Simulation summary

According to r²SCAN, an O atom (bonded to 4 Zn; 3.11 Å from the defect) at an O vacancy holding two H (charge 0; as two H on metals; the missing O was bonded to 1 Ga and 2 Zn; nearest metals Zn at 1.8 Å, Zn at 1.9 Å, Ga at 2.4 Å, Zn at 3.3 Å and Ga at 3.3 Å) in non-crystalline In–Ga–Zn oxide with [In]:[Ga]:[Zn] = 1:1:4 (remark: such values missed their lab check; a learned potential made the glass; the sign means little, as η is near 1) has a ¹⁷O NMR quadrupolar coupling parameter C_Q of -2.28 MHz and a quadrupolar asymmetry parameter ηQ of 0.92.
According to LAK on r²SCAN geometries, an O atom (bonded to 3 In; 3.81 Å from the defect) at an O vacancy holding one H (charge +1; as H on metal; the missing O was bonded to 4 In; nearest metals In at 2.2 Å, In at 2.3 Å, In at 2.5 Å, In at 2.7 Å and Zn at 2.9 Å) in a-InZnO (In:Zn = 5:1) (remark: such values missed their lab check; a learned potential made the glass) has a ¹⁷O NMR quadrupolar coupling parameter C_Q of 4.99 MHz.
According to HSE06 on r²SCAN geometries, an O atom (bonded to 2 Ga and 2 Zn; 3.55 Å from the defect) at an O vacancy (charge 0; the missing O was bonded to 1 Ga and 3 Zn; nearest metals Zn at 1.5 Å, Ga at 1.7 Å, Zn at 2.0 Å, Zn at 3.1 Å and Zn at 3.2 Å) in amorphous Ga-Zn oxide (Ga:Zn = 1:2) (remark: such values missed their lab check; a learned potential made the glass) has a ¹⁷O NMR quadrupolar coupling parameter C_Q of 2.52 MHz.
At the HSE06 on r²SCAN geometries level, an O atom (bonded to 1 In, 1 Ga and 2 Zn at 1.87 to 2.18 Å) in amorphous In-Ga-Zn oxide (In:Ga:Zn = 1:1:2) (defect-free, quenched sample 1) (remark: such values missed their lab check; a learned potential made the glass) shows a ¹⁷O NMR quadrupolar coupling parameter C_Q of -2.96 MHz.
At the HSE06 on r²SCAN geometries level, an O atom (bonded to 2 In, 1 Ga and 1 Zn; 2.77 Å from the defect) at an O vacancy holding one H (charge +1; as H on metal; the missing O was bonded to 3 In; nearest metals In at 2.0 Å, In at 2.1 Å, In at 2.3 Å, Zn at 3.1 Å and In at 3.1 Å) in InGaZnO4 in the amorphous state (remark: such values missed their lab check; a learned potential made the glass) shows a ¹⁷O NMR quadrupolar coupling parameter C_Q of -2.30 MHz.
At the LAK on r²SCAN geometries level, an O atom (bonded to 3 In and 1 Zn; 3.17 Å from the defect) at an O vacancy holding one H (charge +1; as H on metal; the missing O was bonded to 3 In and 1 Zn; nearest metals In at 1.9 Å, In at 2.5 Å, In at 2.5 Å, Zn at 2.6 Å and In at 3.3 Å) in non-crystalline In–Ga–Zn oxide with [In]:[Ga]:[Zn] = 5:1:3 (remark: such values missed their lab check; a learned potential made the glass; includes a lasting rearrangement of the glass) shows a ¹⁷O NMR quadrupolar coupling parameter C_Q of 3.23 MHz.
According to LAK on r²SCAN geometries, an O atom (bonded to 2 In and 1 Ga; 3.00 Å from the defect) at an O vacancy holding one H (charge -1; as H on metal; the missing O was bonded to 2 In, 1 Ga and 1 Zn; nearest metals Ga at 2.1 Å, In at 2.1 Å, Zn at 2.4 Å, In at 2.5 Å and In at 3.6 Å) in amorphous In-Ga-Zn oxide (In:Ga:Zn = 3:2:1) (remark: such values missed their lab check; a learned potential made the glass; metals trap two of the electrons, and in HSE06 such forms are almost never as stable as charge +1; includes a lasting rearrangement of the glass) has a ¹⁷O NMR quadrupolar coupling parameter C_Q of 4.67 MHz.
At the r²SCAN level, an O atom (bonded to 1 In, 1 Ga and 2 Zn; 3.64 Å from the defect) at an O vacancy (charge +2; the missing O was bonded to 2 Ga and 1 Zn; nearest metals Zn at 1.6 Å, Ga at 2.4 Å, Ga at 2.7 Å, Zn at 3.5 Å and Ga at 3.5 Å) in non-crystalline In–Ga–Zn oxide with [In]:[Ga]:[Zn] = 2:3:1 (remark: such values missed their lab check; a learned potential made the glass) shows a ¹⁷O NMR quadrupolar coupling parameter C_Q of -3.18 MHz and a quadrupolar asymmetry parameter ηQ of 0.65.
According to r²SCAN, an O atom (bonded to 2 Ga and 1 Zn; 3.41 Å from the defect) at interstitial H (charge -1; as H on metal; nearest metals Zn at 1.6 Å, Ga at 2.6 Å, Zn at 2.6 Å, Zn at 3.0 Å and Ga at 3.1 Å) in amorphous Ga-Zn oxide (Ga:Zn = 1:1) (remark: such values missed their lab check; a learned potential made the glass; usually not the lowest form at this charge; the sign means little, as η is near 1) has a ¹⁷O NMR quadrupolar coupling parameter C_Q of -4.88 MHz and a quadrupolar asymmetry parameter ηQ of 0.92.
At the r²SCAN level, an O atom (bonded to 4 In; 2.44 Å from the defect) at an O vacancy holding two H (charge 0; as two H on metals; the missing O was bonded to 3 In and 1 Ga; nearest metals In at 2.2 Å, In at 2.2 Å, In at 2.2 Å, Ga at 2.3 Å and In at 3.1 Å) in non-crystalline In–Ga–Zn oxide with [In]:[Ga]:[Zn] = 4:1:1 (remark: such values missed their lab check; a learned potential made the glass) shows a ¹⁷O NMR quadrupolar coupling parameter C_Q of 2.20 MHz and a quadrupolar asymmetry parameter ηQ of 0.64.
At the HSE06 on r²SCAN geometries level, an O atom (bonded to 1 In and 3 Zn; 2.71 Å from the defect) at an O vacancy holding two H (charge +2; as one H on metal and a hydroxyl; the missing O was bonded to 2 In and 2 Zn; nearest metals Zn at 1.8 Å, Zn at 2.3 Å, In at 2.5 Å, In at 2.6 Å and Zn at 2.8 Å) in a-InZnO (In:Zn = 1:3) (remark: such values missed their lab check; a learned potential made the glass; the sign means little, as η is near 1) shows a ¹⁷O NMR quadrupolar coupling parameter C_Q of 2.43 MHz.
At the HSE06 on r²SCAN geometries level, an O atom (bonded to 4 In at 2.05 to 2.24 Å) in amorphous In2O3 (defect-free, quenched sample 2) (remark: such values missed their lab check; a learned potential made the glass) shows a ¹⁷O NMR quadrupolar coupling parameter C_Q of -2.09 MHz.
According to r²SCAN, an O atom (bonded to 1 In, 1 Ga and 2 Zn; 3.40 Å from the defect) at an O vacancy (charge +2; the missing O was bonded to 1 In and 2 Ga; nearest metals Ga at 2.3 Å, In at 2.3 Å, Ga at 2.8 Å, Ga at 3.2 Å and Ga at 3.2 Å) in non-crystalline In–Ga–Zn oxide with [In]:[Ga]:[Zn] = 1:3:2 (remark: such values missed their lab check; a learned potential made the glass) has a ¹⁷O NMR quadrupolar coupling parameter C_Q of -2.96 MHz and a quadrupolar asymmetry parameter ηQ of 0.61.
At the r²SCAN level, an O atom (bonded to 2 In and 1 Zn; 3.33 Å from the defect) at interstitial H (charge +1; as a hydroxyl; nearest metals In at 2.4 Å, In at 2.5 Å, Ga at 2.6 Å, In at 2.8 Å and In at 3.0 Å) in non-crystalline In–Ga–Zn oxide with [In]:[Ga]:[Zn] = 2:1:1 (remark: such values missed their lab check; a learned potential made the glass) shows a ¹⁷O NMR quadrupolar coupling parameter C_Q of 4.46 MHz and a quadrupolar asymmetry parameter ηQ of 0.20.
According to HSE06 on r²SCAN geometries, an O atom (bonded to 1 In and 2 Ga; 2.06 Å from the defect) at interstitial H (charge +1; as a hydroxyl; nearest metals Ga at 2.5 Å, Ga at 2.5 Å, Ga at 2.7 Å, Ga at 2.7 Å and Ga at 2.8 Å) in amorphous In-Ga-Zn oxide (In:Ga:Zn = 1:4:1) (remark: such values missed their lab check; a learned potential made the glass) has a ¹⁷O NMR quadrupolar coupling parameter C_Q of -4.73 MHz.
According to r²SCAN, an O atom (bonded to 4 In; 3.26 Å from the defect) at interstitial H (charge +1; as a hydroxyl; nearest metals Ga at 2.4 Å, In at 2.7 Å, Ga at 2.8 Å, In at 2.9 Å and In at 3.1 Å) in a-InGaO (In:Ga = 1:1) (remark: such values missed their lab check; a learned potential made the glass; includes a lasting rearrangement of the glass) has a ¹⁷O NMR quadrupolar coupling parameter C_Q of 1.51 MHz and a quadrupolar asymmetry parameter ηQ of 0.65.
At the r²SCAN level, an O atom (bonded to 3 In and 1 Zn; 2.99 Å from the defect) at interstitial H (charge -1; as a hydroxyl; nearest metals Zn at 2.5 Å, In at 2.5 Å, In at 2.5 Å, In at 2.7 Å and Zn at 2.9 Å) in non-crystalline In–Ga–Zn oxide with [In]:[Ga]:[Zn] = 4:2:3 (remark: such values missed their lab check; a learned potential made the glass; it may ionize in a larger cell; metals trap two of the electrons, and in HSE06 such forms are almost never as stable as charge +1; the sign means little, as η is near 1) shows a ¹⁷O NMR quadrupolar coupling parameter C_Q of -2.25 MHz and a quadrupolar asymmetry parameter ηQ of 0.94.
According to r²SCAN, an O atom (bonded to 2 In and 1 Ga; 3.41 Å from the defect) at an O vacancy (charge +2; the missing O was bonded to 2 In and 1 Zn; nearest metals In at 2.3 Å, In at 2.4 Å, Zn at 2.8 Å, In at 2.8 Å and In at 3.1 Å) in non-crystalline In–Ga–Zn oxide with [In]:[Ga]:[Zn] = 2:1:2 (remark: such values missed their lab check; a learned potential made the glass) has a ¹⁷O NMR quadrupolar coupling parameter C_Q of 4.40 MHz and a quadrupolar asymmetry parameter ηQ of 0.81.
At the HSE06 on r²SCAN geometries level, an O atom (bonded to 3 Ga at 1.87 to 1.98 Å) in amorphous Ga2O3 (defect-free, quenched sample 3) (remark: such values missed their lab check; a learned potential made the glass) shows a ¹⁷O NMR quadrupolar coupling parameter C_Q of 5.03 MHz.
According to r²SCAN with semicore states, an O atom (bonded to 3 Zn at 1.89 to 1.92 Å) in non-crystalline In–Ga–Zn oxide with [In]:[Ga]:[Zn] = 1:3:6 (non-defective cell, melt-quench realization 3) (remark: such values missed their lab check; a learned potential made the glass) has a ¹⁷O NMR quadrupolar coupling parameter C_Q of 2.93 MHz.
At the HSE06 on r²SCAN geometries level, an O atom (bonded to 2 Ga and 1 Zn; 1.59 Å from the defect) at interstitial H (charge +1; as a hydroxyl; nearest metals Zn at 2.2 Å, Zn at 2.4 Å, Zn at 2.5 Å, Ga at 2.7 Å and Zn at 2.9 Å) in a-GaZnO (Ga:Zn = 2:1) (remark: such values missed their lab check; a learned potential made the glass) shows a ¹⁷O NMR quadrupolar coupling parameter C_Q of 3.56 MHz.
At the r²SCAN level, an O atom (bonded to 2 In, 1 Ga and 1 Zn; 3.79 Å from the defect) at interstitial H (charge -1; as a hydroxyl; nearest metals Zn at 2.4 Å, Ga at 2.5 Å, In at 2.7 Å, In at 2.7 Å and In at 2.7 Å) in amorphous In-Ga-Zn oxide (In:Ga:Zn = 2:1:3) (remark: such values missed their lab check; a learned potential made the glass; metals trap two of the electrons, and in HSE06 such forms are almost never as stable as charge +1; includes a lasting rearrangement of the glass) shows a ¹⁷O NMR quadrupolar coupling parameter C_Q of -1.80 MHz and a quadrupolar asymmetry parameter ηQ of 0.68.
According to HSE06 on r²SCAN geometries, an O atom (bonded to 2 In and 1 Zn; to 4 In without the defect; 1.78 Å from the defect) at an O vacancy (charge +2; the missing O was bonded to 3 In and 1 Zn; nearest metals Zn at 1.9 Å, In at 1.9 Å, In at 2.6 Å, In at 2.9 Å and In at 3.0 Å) in non-crystalline In–Ga–Zn oxide with [In]:[Ga]:[Zn] = 3:1:2 (remark: such values missed their lab check; a learned potential made the glass) has a ¹⁷O NMR quadrupolar coupling parameter C_Q of -3.50 MHz.
According to LAK on r²SCAN geometries, an O atom (bonded to 2 In, 1 Ga and 1 Zn; 2.88 Å from the defect) at an O vacancy holding one H (charge +1; as H on metal; the missing O was bonded to 3 In; nearest metals In at 2.1 Å, In at 2.3 Å, In at 2.6 Å, In at 2.9 Å and In at 3.3 Å) in non-crystalline In–Ga–Zn oxide with [In]:[Ga]:[Zn] = 5:1:6 (remark: such values missed their lab check; a learned potential made the glass) has a ¹⁷O NMR quadrupolar coupling parameter C_Q of -2.72 MHz.